HSE06+D3 run on Ag2ZnGeSe4 [I-4] finished: calculated band gap = 1.4 eV